First-principles data

Calculations on Mn on Ga's site next to interstitial Be in wurtzite GaN [P63mc] (charge +2, spin 2, about Cs symmetry, nucleus: Ga with 4 N at 1.94 to 1.95 Å, 3.18 Å from the atom with the most spin, mean of 2 alike) with DD-PBE0 on HSE06 geometries yield a quadrupole coupling eQVzz/h of ⁶⁹Ga of 3.64 MHz and a net spin on the atom (in its Voronoi cell) of 0.010 electrons.